DFT results

- diffusion of the pair of substitutional W and a vacancy on Ru sites along the Σ3 (112)[1-10] symmetric tilt grain boundary in CsCl-type RuAl: DFT-PBEsol (remark: not checked against measurements; the defect's lowest form includes an antisite, and might come apart) ΔE_seg (reference: same defect in bulk RuAl, negative = segregation favored) -1.38 eV